DFT results

Y2Mn2O7 (Fd-3m, #227), temperature: 300, mass of: Y, mass: 175.0 / Boltzmann equation in r2SCAN, with Y's mass set to 175 / average frequency-normalised phonon broadening at 300 K from Boltzmann transport in r2SCAN with a modified mass for one element 2.33 % / relative coherence contribution to the lattice thermal conductivity at 300 K (BTE, r2SCAN, one element's mass changed) 9.73 % / four-phonon contribution to the total scattering rate of heat-carrying phonons at 300 K with one element's mass modified (BTE, r2SCAN) 9.5 % / mean free path Λ50 at which the normalized cumulative κ_lat reaches 0.5 (r²SCAN BTE, one element's mass modified, T = 300 K) 88.5 nm
TaNbW2S8 (Pmm2, #25), temperature: 300, mass of: S, mass: 79.0 / Boltzmann equation in r2SCAN+rVV10, with S's mass set to 79 (remark: relaxed again to a b axis 9% shorter than its try's) / average frequency-normalised phonon broadening at 300 K from Boltzmann transport in r2SCAN with a modified mass for one element 0.38 % / relative coherence contribution to the lattice thermal conductivity at 300 K (BTE, r2SCAN, one element's mass changed) 0.23 % / four-phonon contribution to the total scattering rate of heat-carrying phonons at 300 K with one element's mass modified (BTE, r2SCAN) 2.7 % / mean free path Λ50 at which the normalized cumulative κ_lat reaches 0.5 (r²SCAN BTE, one element's mass modified, T = 300 K) 137.9 nm